| formula | method | remark | result |
|---|---|---|---|
| Hf on Zr's site in free-standing monolayer 1T-ZrSe2 | hybrid DFT (HSE06) | not checked against measurements | formation energy when neutral (from hcp Hf and hcp Zr) 0.06 eV |
| N on Se's site in free-standing monolayer GaSe | rev-vdW-DF2 | not checked against measurements | formation energy when neutral (from N2 gas and solid Se) 2.07 eV |
| Pb on B's site in free-standing monolayer h-BN | r2SCAN+rVV10 | depends on the cell's size; a lower bound, as the guest's own compounds aren't counted; not checked against measurements | formation energy when neutral (B-rich, with Pb from fcc Pb) 6.83 eV; formation energy when neutral (N-rich, with Pb from fcc Pb) 4.15 eV |
| As substituting for Se in free-standing monolayer 1T-PtSe2 | r2SCAN+rVV10 | a lower bound, as the guest's own compounds aren't counted; not checked against measurements | formation energy when neutral (Pt-rich, with As from solid As) 0.52 eV; formation energy when neutral (Se-rich, with As from solid As) 1.05 eV |
| SH_Se defect in free-standing single-layer 2H-WSe2 | r2SCAN+rVV10 | not checked against measurements | formation energy when neutral (from α-S, H2 gas and solid Se) 0.97 eV |
| W_Mo–H_ad defect pair in a free-standing trigonal-prismatic (2H) MoS2 monolayer | r2SCAN+rVV10 | a lower bound, as the guest's own compounds aren't counted; not checked against measurements | formation energy when neutral (Mo-rich, with W from bcc W and H from H2 gas) 1.79 eV; formation energy when neutral (S-rich, with W from bcc W and H from H2 gas) -0.99 eV |
| Sb on Ga's site in free-standing monolayer GaS | rev-vdW-DF2 | a lower bound, as the guest's own compounds aren't counted; not checked against measurements | formation energy when neutral (Ga-rich, with Sb from solid Sb) 2.60 eV; formation energy when neutral (S-rich, with Sb from solid Sb) 1.32 eV |
| H on Se's site in free-standing monolayer 2H-MoSe2 | hybrid DFT (HSE06) | a lower bound, as the guest's own compounds aren't counted; not checked against measurements | formation energy when neutral (Mo-rich, with H from H2 gas) 1.21 eV; formation energy when neutral (Se-rich, with H from H2 gas) 2.37 eV |
| Nb on Mo's site beside a vacancy of Te in free-standing monolayer 2H-MoTe2 | rev-vdW-DF2 | a lower bound, as the guest's own compounds aren't counted; not checked against measurements | formation energy when neutral (Mo-rich, with Nb from bcc Nb) 1.61 eV; formation energy when neutral (Te-rich, with Nb from bcc Nb) 1.35 eV |
| F on S's site in free-standing monolayer 2H-WS2 | r2SCAN+rVV10 | not checked against measurements | formation energy when neutral (from F2 gas and α-S) -0.24 eV |
| Te_Se in free-standing monolayer InSe | r2SCAN+rVV10 | a lower bound, as the guest's own compounds aren't counted; not checked against measurements | formation energy when neutral (In-rich, with Te from solid Te) -0.70 eV; formation energy when neutral (Se-rich, with Te from solid Te) 0.50 eV |
| Ti adsorbed on free-standing monolayer 1T-HfS2 | rev-vdW-DF2 | not checked against measurements | formation energy when neutral (from hcp Ti) 0.60 eV |
| Zn replacing one Sn atom in isolated 1L puckered SnS | r2SCAN+rVV10 | a lower bound, as the guest's own compounds aren't counted; not checked against measurements | formation energy when neutral (Sn-rich, with Zn from hcp Zn) -0.19 eV; formation energy when neutral (S-rich, with Zn from hcp Zn) -0.95 eV |